Computed values

| compound | space group | case | method | remark | calculated VBM–CBM gap [eV] |
|---|---|---|---|---|---|
| Co$_2$Y$_2$LaB$_2$P$_3$ | I4/mmm | - | HSE06 | - | 0.00 |
| Ta4VTi5 | P4/mmm | - | HSE06 | - | 0.00 |
| NiKO$_6$I | P312 | uniaxially strained by +2.4% along [0001], zero transverse strain | RS-DDH | - | 3.60 |
| CaAs | P$\bar{6}$2m | uniaxially strained by +1% along [0001], zero transverse strain | HSE06 | - | 0.34 |
| Pb2SnO4 | I4/mmm | at 12 GPa | WC | - | 1.93 |
| InZr$_6$Hf | Amm2 | under uniaxial strain of -0.8% in the [001] direction | HSE12s | - | 0.00 |
| PbFe$_2$Ba$_3$O$_9$ | P$\bar{3}$m1 | - | M06-SX | not the ground state | 0.00 |
| CdBaAsF | P4/nmm | uniaxially strained by +1.5% along [001], zero transverse strain | evGW0@PBEsol | - | 1.68 |
| B2Al10AsP7Sb4 | Cm | - | r²SCAN | - | 0.00 |
| Cd$_2$Mg$_2$Cs$_4$Sb$_3$As | Fmm2 | at 1 GPa | HSE06 | - | 0.87 |
| TaNa$_3$Se$_4$ | I$\bar{4}$2m | - | SCAN0 | - | 4.06 |
| HfZrS3Te | P3m1 | - | HSE06 | - | 0.00 |
| BiScSrBaO$_6$ | R3 | - | HSE06 | - | 3.76 |
| Ge4SeTe3 | Pmc21 | -1.5% biaxial strain in the (001) plane | evGW0@r2SCAN | doubtful: the gap is so narrow that the bands may be crossed or inverted | 0.03 |
| BiCu$_2$LaO$_2$Te$_2$ | Cm | - | HSE06 | - | 1.03 |
| Co$_2$B$_3$ | P6$_3$/mmc | - | TPSS | - | 0.00 |